Computed values

Within r2SCAN+D3(BJ)-ATM, VNbSe4 [P21/c] is found to have a computed E_g of 0.00 eV. S3TeVW [P3m1] was studied in GGA-PBEsol, where its DOS near E_F (about ±0.2 eV) equals 0.462 states/eV per atom, its degree of spin polarisation around E_F equals -37.29 % and its maximum site-projected spin moment equals 0.465 μ_B.